| crystal | space group | system | theory | remark | result | observed |
|---|---|---|---|---|---|---|
| SbAsO5 | C2/c | - | DFT-PBE | doubtful | directionally averaged hole effective mass (harmonic mean) 2.402 m₀ | - |
| Hg₇Rb₂ | No. 164 | - | DFT-PBEsol | - | near-Fermi-level density of states (DOS, window half-width ≈ 0.4 eV) 0.352 states/eV per atom | - |
| SnGeSi2O8 | Cmm2 | - | DFT-PBEsol | - | cell parameter a 6.141 Å; b-axis length 6.278 Å; c 5.767 Å | - |
| ruthenium aluminide | No. 166 | neutral Ru-on-Al antisite (RuAl), 32-atom simulation cell, +1% equibiaxial strain parallel to (111) | DFT-PBEsol | - | average displacement of first-nearest-neighbor atoms away from the defect site -0.006 Å; maximum host-atom displacement 0.021 Å | - |
| GaIn₄P₅ | No. 44 | (1 0 0) slab, 8.2 Å thin film | optB88-vdW | - | theoretical bandgap 1.31 eV | bulk Ga0.2In0.8P (alloy, F-43m): band gap 1.54 eV (single crystal, 300 K, direct, absorption) |
| zinc-blende ZnS | F-43m | (110) surface, 7.6 Å film | PET-OMat-S (machine-learned potential) | - | γ_surf 0.41 J/m2 | - |
| FeSi-type ruthenium monosilicide | - | (0 0 1) slab, 9.5 Å thin film | RPBE | doubtful: it includes the strain energy of another functional's geometry | γ_surf 1.97 J/m2 | - |
| AlB₃N₂P₂ | No. 44 | - | GFN1-xTB (tight binding) | - | V/N 13.3 Å³ per atom | - |
| COTi₂ | No. 166 | - | DFT-PBEsol | - | near-Fermi-level density of states (DOS, window half-width ≈ 0.2 eV) 0.415 states/eV per atom | - |
| cubic indium phosphide | No. 216 | (1 1 0) slab, 10.4 Å thin film | DFT-PBEsol | - | ionisation energy 5.18 eV | ionisation energy 5.68 eV (single crystal, (110) face, photoelectric threshold) |
| NRuTa | No. 129 | neutral Ru-on-Ta antisite (RuTa), 24-atom simulation cell | DFT-PBE | - | average displacement of first-nearest-neighbor atoms away from the defect site 0.097 Å; maximum host-atom displacement 0.347 Å | - |
| Mo₃W | No. 166 | (0001) slab, 4.6 Å thin film | PET-OMat-S (machine-learned potential) | - | γ_surf 3.12 J/m2 | - |
| silicon carbide | No. 156 | (112̄0) slab, 7.7 Å thin film | DFT-HSE06 | doubtful: the step to a band edge, which was taken from another method's bands, may not hold here | work function 5.04 eV | SiC (hexagonal, P63mc): work function 4.4 eV (300 K) |
| Ga2AlAs3 | Imm2 | - | DFT-PBEsol | - | theoretical bandgap 0.86 eV | - |
| BaPbZr2O6 | P4/mmm | - | SevenNet-l3i5 (machine-learned potential) | - | V/N 15.2 Å³ per atom | - |
| Mo₂S₅Se₃W₂ | No. 8 | In incorporated on the Mo sublattice (InMo) (next to 5 S and 1 Se), 1 in every 4 substituted | DFT-PBEsol | doubtful: it includes the strain energy of another functional's geometry | substitution energy 5.26 eV | - |